Simulation summary

[PBE] monoclinic ordered Cd0.5Zn0.5S0.125Te0.875 (space group Cm), +2% (100) biaxial strain, out-of-plane dimension fixed: energy relative to the unstrained structure = 6.777 meV atom⁻¹, half-trace of the in-plane stress tensor (compression negative) = 1.652 GPa
[PBE] rhombohedral ordered Na0.5Li0.5NbO3 (space group R3), +1% (10-10) biaxial strain, out-of-plane dimension fixed: energy relative to the unstrained structure = 1.208 meV atom⁻¹, half-trace of the in-plane stress tensor (compression negative) = 2.010 GPa
[MACE-MPA-0 (machine-learned potential)] Bi4S3Te3, sheet, +0.8% biaxial strain in its plane: energy relative to the unstrained structure = 0.841 meV atom⁻¹, average in-plane stress σ_2D (+ tensile, − compressive) = 0.537 N/m
[PBE] RuIr3O8 (space group R-3), +3% biaxial strain in the (11-20) plane, other dimensions held: energy relative to the unstrained structure = 33.88 meV atom⁻¹, half-trace of the in-plane stress tensor (compression negative) = 17.39 GPa